DFT results

When Sc₆FeZn₅ in Immm, orthorhombic is calculated with MACE-MPA-0 (machine-learned potential), the Voigt–Reuss–Hill shear modulus is 40.11 GPa, the Young's modulus E in the Hill approximation is 100.3 GPa, the νH is 0.250, the isotropic aggregate VP is 4.909 km/s, the transverse wave speed cT in a polycrystalline solid is 2.834 km/s and the Debye characteristic temperature from elastic data is 356.9 K.
We ran r2SCAN on Ta₂Ti₃NbW₈Cr₂ in Pm, monoclinic and found that its N(E) within ~0.4 eV of EF is 0.934 states/eV per atom and its enthalpy of mixing ΔH_mix from the R3̄m end members TaNb₂W₄Cr and TaTi₂W₄Cr is -1.086 meV per atom.
We ran mTASK on HgC₄N₂H₄Br₂ in C2/m, monoclinic and found that its computed largest energy gap near the Fermi level is 3.008 eV and its computed energy gap between occupied and unoccupied states is 3.008 eV.
We ran MS0 on Cs₂RbScF₆ in Fm3̄m, cubic and found that its volume per atom is 21.0 Å³ per atom.
When TiNbV in P4/nmm, tetragonal is calculated with r2SCAN, the cell parameter a is 3.200 angstrom and the c is 9.484 angstrom.
We ran HSE06 on W₅MoAl₂ in P4̄m2, tetragonal and found that its volume per atom is 15.2 Å³ per atom.
Experimentally, undoped In2Ge2O7 (C2/m) has a band gap of 4.43 eV. We ran PBEsol on Ta at the Ge position (Ta_{Ge}) in thortveitite-type indium germanate (sublattice concentration 1/8) and found that its computed largest energy gap near the Fermi level is 2.006 eV and its computed energy gap between occupied and unoccupied states is 0.000 eV.
When a (101̄0)-oriented Hf₄In₂BN surface in P3̄m1, trigonal (5.8 Å thick film) is calculated with r2SCAN, the work function Φ is 4.18 eV.
We ran HSE06 on a (110) film of FeCoZn (about 10 Å thick, with Ir for the outermost Co) and found that its net spin moment is 1.45 Bohr magnetons per atom.
When a (010)-oriented Sc₄AsTe₄ surface in C2/m, monoclinic (8.0 Å thick film) is calculated with HSE06, the work function Φ is 3.88 eV.
When the neutral Cu interstitial (Cuᵢ) in SrSbAsO₆ in P312, trigonal (27-atom supercell, elemental reference states) is calculated with PBEsol, the E_f is 2.86 eV.
We ran HSE06 on Sr at the Ru position (Sr_{Ru}) in RuSn₂ in I4/mcm, tetragonal (sublattice concentration 1/8) and found that its energy of substitution is 1.44 eV.
When Sn substituting for Bi in BiTeSe4 in P-1 (1 in 6) is calculated with rVV10, the cell parameter a is 4.048 angstrom, the unit-cell edge length b is 6.471 angstrom, the c is 7.001 angstrom, the average bond length at the dopant site (6 nearest neighbors) is 2.798 angstrom and the relative change in volume per atom is -0.596 %.
We ran HISS on a (110)-oriented Sc₃PtNi₂ surface in P4/mmm, tetragonal (9.0 Å thick film) (remark: doubtful: it includes the strain energy of another functional's geometry) and found that its surface formation energy is 1.28 J m-2.
We ran rev-vdW-DF2 on W₃Si₄ in I4/mmm, tetragonal and found that its N(E) within ~0.4 eV of EF is 0.211 states/eV per atom.
We ran BEEF-vdW on the (110) surface of Rh3Cu7 in C2/m (10.5 Å film) and found that its work function Φ is 4.92 eV.